Computed values

Task: estimate the HSE result for a neutral antimony-site vacancy in InB4PSb4 (No. 82) (30-atom cell).
Answer: calculated largest gap near E_F 0.612 eV and calculated E_LUMO − E_HOMO 0.000 eV

Q: What does MACE-MPA-0 (machine-learned potential) give for ordered Mg0.25Zn0.75S0.25Te0.75 (No. 6)?
A: The arithmetic mean of the Voigt and Reuss shear moduli is 18.79 GPa, the Young's modulus (Voigt–Reuss–Hill average) is 49.32 GPa, the Voigt-Reuss-Hill Poisson ratio ν_VRH is 0.312, the v_L (polycrystal) is 3.846 km s⁻¹, the transverse sound velocity v_t of the polycrystalline aggregate is 2.010 km s⁻¹ and the θ_D from the mean sound velocity is 219.5 K.

Task: estimate the LDA result for an yttrium atom occupying a calcium lattice site in Ca2Pd3Zn (No. 166) (1 in 8).
Answer: near-Fermi-level density of states (DOS, window half-width ≈ 0.4 eV) 0.367 states/eV per atom

Q: What does HISS give for the MgRuNiGa (110) surface (No. 216) (6.3 Å film)?
A: The near-Fermi-level density of states (DOS, window half-width ≈ 0.2 eV) is 0.466 states/eV per atom.

Task: estimate the r²SCAN result for Hf2Mo3Ge4 (P21/c).
Answer: minimum nearest-neighbour distance 2.503 Å

Task: estimate the r²SCAN result for the In2AlAs2Sb (010) surface (No. 8) (4.3 Å film).
Answer: calculated band gap 1.8 eV

Task: estimate the HSE result for the ordered Hg0.5Zn0.5Te (100) surface (No. 33) (3.8 Å film).
Answer: surface energy per unit area 0.1 J/m²

Task: estimate the HSE result for the Mn2Co3Si (010) surface (No. 65) (17.9 Å film).
Answer: vacuum work function 4.5 eV